Simulation summary

| Formula | Space group | Functional | Remark | Result |
|---|---|---|---|---|
| EuAl₂As₂O₇ | R32 | r2SCAN shifted to the HSE06 gap | - | refractive index at long wavelengths 1.73; electronic permittivity 2.99; refractive index at 589 nm 1.77; birefringence at long wavelengths 0.058; birefringence at 589 nm 0.055; Abbe number 19 |
| Lu₂MnS₄ thiospinel | - | r2SCAN shifted to the HSE06 gap | - | refractive index at long wavelengths 2.36; electronic permittivity 5.58; refractive index at 589 nm 2.49; onset of direct absorption at 1 per μm 3.43 eV; calculated onset above band gap 0.78 eV; onset of direct absorption at 10 per μm 3.90 eV |
| C₁₀H₁₈BaN₂O₁₈ | C2/m | r2SCAN+rVV10 shifted to the HSE06 gap | - | refractive index at long wavelengths 1.60; electronic permittivity 2.57; refractive index at 589 nm 1.62; birefringence at long wavelengths 0.231; birefringence at 589 nm 0.245; Abbe number 57 |
| C₈H₁₆Cl₂S₂Se | C2/c | r2SCAN+rVV10 shifted to the HSE06 gap | - | refractive index at long wavelengths 1.95; electronic permittivity 3.82; refractive index at 589 nm 2.04; birefringence at long wavelengths 0.313; birefringence at 589 nm 0.401; Abbe number 14 |
| tungsten tetrabromide oxide | I4/m | r2SCAN+rVV10 shifted to the HSE06 gap | - | refractive index at long wavelengths 2.83; electronic permittivity 8.01; refractive index at 589 nm 4.22; birefringence at long wavelengths 0.281; birefringence at 589 nm 1.131; onset of direct absorption at 1 per μm 1.72 eV |
| Cd₂SiS₄ | I-42m | r2SCAN+rVV10 shifted to the HSE06 gap | - | refractive index at long wavelengths 2.23; electronic permittivity 4.95; refractive index at 589 nm 2.32; birefringence at long wavelengths 0.048; birefringence at 589 nm 0.048; Abbe number 18 |
| Ba₅InSe₆ | C2/m | r2SCAN+rVV10 shifted to the HSE06 gap | - | refractive index at long wavelengths 2.76; electronic permittivity 7.63; refractive index at 589 nm 2.56; birefringence at long wavelengths 0.461; birefringence at 589 nm 0.180; onset of direct absorption at 1 per μm 0.64 eV |
| CaCrF6 | R-3 | r2SCAN+U shifted to the HSE06 gap | - | refractive index at long wavelengths 1.54; electronic permittivity 2.36; refractive index at 589 nm 1.56; birefringence at long wavelengths 0.004; birefringence at 589 nm 0.004; Abbe number 30 |
| SnTeO₄ | Pnc2 | r2SCAN shifted to the HSE06 gap | - | refractive index at long wavelengths 2.23; electronic permittivity 4.97; refractive index at 589 nm 2.32; birefringence at long wavelengths 0.173; birefringence at 589 nm 0.211; Abbe number 17 |
| PdSe₂Cl₆ | C2/c | r2SCAN+rVV10 shifted to the HSE06 gap | - | refractive index at long wavelengths 2.19; electronic permittivity 4.79; refractive index at 589 nm 2.35; birefringence at long wavelengths 0.181; birefringence at 589 nm 0.282; Abbe number 7.4 |
| Rb₂NdPuO₆ | Fm-3m | r2SCAN shifted to the HSE06 gap | 4f levels left out | refractive index at long wavelengths 2.13; electronic permittivity 4.55; refractive index at 589 nm 2.26; Abbe number 10; onset of direct absorption at 1 per μm 3.25 eV; calculated onset above band gap 0.02 eV |
| LiFe₂I₂Br₆ | P-1 | r2SCAN+U+rVV10 shifted to the HSE06 gap | - | refractive index at long wavelengths 2.13; electronic permittivity 4.53; refractive index at 589 nm 2.44; birefringence at long wavelengths 0.317; birefringence at 589 nm 0.628; onset of direct absorption at 1 per μm 1.49 eV |